Within PBE, a (111) film of Au (about 7 Å thick, with Fe for the outermost Au) is found to have a vacuum work function of 4.4 eV.
Within LDA, a (110) slab of ordered Hg0.5Mg0.5S (~11 Å thick ({100} of the parent cubic lattice), outermost Hg replaced by Pb) is found to have a vacuum work function of 4.2 eV.
Within LDA, an atomically thin sheet of TiSSe (P3m1, No. 156) (1 layer thick) (remark: doubtful) is found to have a vacuum work function of 5.7 eV.
Within PBE+rVV10L, a (11-20)-oriented surface of beta-molybdenum diboride (R-3m, No. 166) (t_film = 9.1 Å) is found to have a vacuum work function of 4.9 eV.